First-principles data

wurtzite CdS (P6<sub>3</sub>mc), (11-20) slab, 8.2 Å film by PBEsol => mean distance to the nearest neighbour 2.470 Å, distance between the film's outermost nuclei 6.528 Å, shortest distance between two atoms 2.444 Å
PbGeBr2I2 (P2/m), sheet, 1 layer by rVV10 => mean distance to the nearest neighbour 2.989 Å, height between the outermost atoms 3.970 Å, lattice constant a 4.298 Å, lattice constant b 7.539 Å
half-Heusler LiCdAs (F-43m), (110) slab, 8.9 Å film by PBE => mean distance to the nearest neighbour 2.691 Å, distance between the film's outermost nuclei 7.029 Å, shortest distance between two atoms 2.668 Å
cuprite (Cu<sub>2</sub>O), (111) slab, 7.3 Å film by PBEsol => mean distance to the nearest neighbour 1.830 Å, distance between the film's outermost nuclei 6.185 Å, shortest distance between two atoms 1.813 Å
Pb<sub>5</sub>Se<sub>4</sub>Te (R-3m), (11-20) slab, 4.4 Å film by PBEsol => mean distance to the nearest neighbour 2.838 Å, distance between the film's outermost nuclei 2.452 Å, shortest distance between two atoms 2.813 Å
Sr<sub>2</sub>FeO<sub>3</sub>Cl (P4/nmm), (100) slab, 5.8 Å film by PBEsol (remark: not the ground state) => mean distance to the nearest neighbour 2.211 Å, distance between the film's outermost nuclei 4.064 Å, shortest distance between two atoms 1.841 Å
NbC (F-43m), (110) slab, 8.6 Å film by PBE => mean distance to the nearest neighbour 2.043 Å, distance between the film's outermost nuclei 6.872 Å, shortest distance between two atoms 2.017 Å
Ba<sub>3</sub>Sc<sub>2</sub>O<sub>6</sub> (I4/mmm), (101) slab, 12.1 Å film by PBEsol => mean distance to the nearest neighbour 2.180 Å, distance between the film's outermost nuclei 11.57 Å, shortest distance between two atoms 1.923 Å
RuNiGe2 (P21), (100) surface, 14.3 Å film by PBE => mean distance to the nearest neighbour 2.437 Å, distance between the film's outermost nuclei 12.91 Å, shortest distance between two atoms 2.373 Å
HfSnO<sub>4</sub> (Cmmm), (100) slab, 13.4 Å film by r2SCAN => mean distance to the nearest neighbour 2.020 Å, distance between the film's outermost nuclei 12.91 Å, shortest distance between two atoms 1.953 Å
TiSi, (001) film, about 10 Å thick, with C for the outermost Si by PBEsol => mean distance to the nearest neighbour 2.310 Å, height between the outermost atoms 8.401 Å, distance from a replaced site to the nearest atom of the rest of the film 2.109 Å
Ta2CSe (P-6m2), (11-20) surface, 7.9 Å film by PBE => mean distance to the nearest neighbour 2.272 Å, distance between the film's outermost nuclei 7.291 Å, shortest distance between two atoms 2.038 Å